Calculated properties

PET-OMAD-S (machine-learned potential) predicts that a neutral silver-on-indium antisite (AgIn) in Au₄Ag₅InSn₂ [P3m1, No. 156] (48 atoms per supercell, pure elements as reference) has a ΔE_f of -0.18 eV.
PBEsol gives a neutral Hg interstitial in Hg2Zn5Se2Te5 [P1] (28-atom cell, from the pure elements) a ΔE_f of 1.64 eV.
PET-MAD-S 1.6 (machine-learned potential) gives neutral interstitial hydrogen (Hᵢ) in TiNb₃C₂N₂ [R3m, No. 160] (32 atoms per supercell, pure elements as reference) a ΔE_f of 1.58 eV.
HSE06 gives a neutral indium vacancy (VIn) (site 2 of 2) in In₂Al₃BAs₆ [Cm, No. 8] (36 atoms per supercell, pure elements as reference) (remark: doubtful: it includes the strain energy of another functional's geometry) a ΔE_f of 3.46 eV.
r²SCAN gives a neutral H interstitial in CsB3H8 [Cmcm] (72-atom cell, from the pure elements) (remark: doubtful: it includes the strain energy of another functional's geometry) a ΔE_f of 2.43 eV.
r²SCAN+SOC gives a neutral niobium vacancy (VNb) in Nb₃Ru [Pm-3n, No. 223] (Ru-rich environment, 32 atoms per supercell) (remark: doubtful: it includes the strain energy of another functional's geometry) a ΔE_f of 3.09 eV.
LDA predicts that a neutral silicon vacancy (VSi) (next to 6 Cu and 3 Mg) in MgCuSi [P31m, No. 157] (27 atoms per supercell, pure elements as reference) (remark: doubtful: it includes the strain energy of another functional's geometry) has a ΔE_f of 0.17 eV.
PBEsol gives a neutral manganese vacancy (VMn) in YMnRuC₂ [I-4m2, No. 119] (25 atoms per supercell, pure elements as reference) a ΔE_f of 0.68 eV.
MACE-MPA-0 (machine-learned potential) predicts that a neutral Hf vacancy in HfIr2Zn [Fm-3m] (32-atom cell, from the pure elements) has a ΔE_f of 4.81 eV.
r²SCAN gives a neutral oxygen vacancy (VO) in PbRu₂O₆ [P-31m, No. 162] (27 atoms per supercell, pure elements as reference) a ΔE_f of 2.89 eV.
r²SCAN+rVV10 gives a neutral arsenic-on-indium antisite (AsIn) (next to 1 As and 3 Sb) in In₂Al₅As₆Sb [Cm, No. 8] (42 atoms per supercell, pure elements as reference) (remark: doubtful: it includes the strain energy of another functional's geometry) a ΔE_f of 0.78 eV.
LDA gives a neutral indium vacancy (VIn) (site 2 of 2) in InGaAlSb₃ [P3m1, No. 156] (36 atoms per supercell, pure elements as reference) (remark: doubtful: it includes the strain energy of another functional's geometry) a ΔE_f of 2.25 eV.